DFT results

Crystal, Symmetry, Case, Theory, Remark, Result
4H-SiC, P63mc, "vanadium (V, which isn't a vacancy) on Si's site next to interstitial F", HSE06, shallow levels aren't counted, q_max (most positive stable charge) 2 e; lowest stable charge state q_min -2 e
cubic Y2O3, Ia-3, Zr-on-Y substitution paired with a F-on-O substitution, HSE06, shallow levels aren't counted, q_max (most positive stable charge) 2 e; lowest stable charge state q_min -2 e
zinc-blende Si0.5Ge0.5, -, "interstitial F atom paired with an As-on-Si substitution, modeled as an ordered alloy", HSE06, As_Si–F_i(+2) can rearrange into a lower defect; shallow levels aren't counted, q_max (most positive stable charge) 2 e
baddeleyite (ZrO2), -, Sr-on-Zr substitution paired with a Ge-on-Zr substitution, HSE06, the host may rearrange around Ge_Zr–Sr_Zr(+1); a lower state of Ge_Zr–Sr_Zr(+1) may be missing; shallow levels aren't counted, q_max (most positive stable charge) 1 e
rutile TiO2, P42/mnm, vacancy of O next to interstitial H, HSE06, sensitive to the host's soft mode; v_O–H_i(+3) may not be converged; shallow levels aren't counted, q_max (most positive stable charge) 3 e
wurtzite AlN, P63mc, Sc-on-Al substitution paired with a S-on-N substitution, HSE06, shallow levels aren't counted, q_max (most positive stable charge) 1 e; lowest stable charge state q_min 0 e
diamond cubic Si, Fd-3m, interstitial Cu atom paired with a substitutional Ge impurity, HSE06, shallow levels aren't counted, q_max (most positive stable charge) 1 e; lowest stable charge state q_min 0 e
monoclinic HfO2, P21/c, interstitial N atom paired with a Ta-on-Hf substitution, HSE06, Ta_Hf–N_i can rearrange into a lower defect; shallow levels aren't counted, q_max (most positive stable charge) 4 e; lowest stable charge state q_min -4 e